Calculated properties

Task: estimate the PBEsol result for tetragonal Al₃Ag₂Cu₂ (space group I4mm) (on the lattice of Co3Ag2Cu2).
Answer: calculated band gap Eg 0.00 eV